Simulation summary

Crystal  Space group  Case  expt.  Theory  Remark  EA [eV]
β-UCdO₄  -  (010) surface, 7.1 Å thick film  -  DFT-PBEsol  -  4.84
CdZn2SSe2  I-4m2  (100) surface, 4.0 Å film  -  DFT-PBEsol  -  3.49
ZrTi₂GeO₈  Cmm2, #35  (100) surface, 9.7 Å thick film  -  WC  -  6.08
half-Heusler ScNiSb  F-43m  (110) surface, 6.4 Å film  -  DFT-HSE06  doubtful: the run may have ended in a false, metastable or unconverged electronic or spin state  3.72
MgSbSe2Br  -  (110) film, about 11 Å thick (on the ordered crystal's own axes), with Cl for the outermost Br  -  WC  -  4.17
KLiCu2Cl4  I222  (001) surface, 8.0 Å film  -  mBEEF  doubtful: the result may owe much to the strain of another method's geometry  2.75
Pb3Sn2S3Se2  I4mm  (100) surface, 8.4 Å film  -  DFT-PBEsol  -  3.66
wurtzite CdO  P63mc  (10-10) surface, 12.6 Å film  -  HISS  -  4.66
LiCN₄H₂O  -  Si substituting for C in a sheet, 1 out of 4  -  DFT-HSE06  doubtful  1.43
Li3NbO4  I4/mmm  (100) surface, 8.2 Å film  -  DFT-PBEsol  -  3.37
Sb₆S₃Se₂Te₄  Cm, #8  2D sheet, number of layers: 2  -  rVV10  doubtful  4.73
β-stannous telluride  -  (112̄0) surface, 8.9 Å thick film  SnTe (Fm-3m): electron affinity 4.2 eV (8e+20 carriers per cm³, from Al-Al2O3-SnTe junction, tunnelling)  vdW-DF2  -  4.29